DFT results

Crystal & Symmetry & Theory & Remark & Hole mass (harmonic mean over directions) [m_e] \\
\hline
C30H36Br2N2O4 & P-1 & DFT-LDA & doubtful & 3.229 \\